Simulation summary

Ca1 Hf1 O3 in R-3c, no. 167
functional: DD-RSH-CAM
theoretical band gap: 7.16 eV